First-principles data

Task: estimate the optB88-vdW//rev-vdW-DF2 result for the reaction MoHCp(CO)3* → MoCp(CO)3* + H* on Mo(110) (remark: this method puts whole depositions too far uphill).
Answer: energy of reaction with all species adsorbed separately -1.07 eV

Q: What does r2SCAN on r2SCAN+rVV10 geometries give for the reaction La-O + HF → La-F + H-O of one molecule with one La-O bond in a-LaAlO$_{3}$ (at one 2.5 Å bond picked as typical, with the attacked La bonded to 6 O, and the leaving O to 1 Al and 3 La at angles of 94°, 98° and 141° to the bond) (remark: the same calculation in r2SCAN+rVV10 missed its lab check on reaction energies; a learned potential made the glass; other bonds change too; the search is unsure in glasses with a metal; the molecule falls apart with no barrier)?
A: The overall reaction energy from the free gas molecule and guest-free glass to the product (negative if downhill) is -1.05 eV.

Q: What does r2SCAN+rVV10//rev-vdW-DF2 give for dissociation of adsorbed CN into C* and N* on Rh(111) (remark: not checked against measurements; the slab's lower magnetic state isn't used)?
A: The energy of reaction with all species adsorbed separately is -0.58 eV.

Task: estimate the optB88-vdW//r2SCAN+rVV10 result for the reaction HfCp2Me2 → Hf(C5H5)2Me* + Me* (HfCp2Me2 = bis(cyclopentadienyl)dimethylhafnium) on native oxide of molybdenum, modeled as amorphous MoO$_{3}$ with 4.1 OH per nm² (1.46 nm² cell) (remark: not checked against measurements; one patch of a glass that a learned potential made).
Answer: reaction energy before product desorption, relative to the separated reactants -2.20 eV